First-principles data

With DFT (PBEsol), we obtain for tetragonal Pb4SnTe5(100) surface (I4/mmm, No. 139) (thickness t = 6.8 Å) a surface energy per unit area of 0.50 J/m^2.
With r2SCAN meta-GGA, we obtain for monoclinic HfTa2MoC4(010) surface (C2/m, No. 12) (thickness t = 6.3 Å) an average nearest-neighbor distance of 2.087 angstrom, a distance between the top and bottom atomic planes of the slab of 4.739 angstrom and a shortest nearest-neighbor distance of 2.025 angstrom.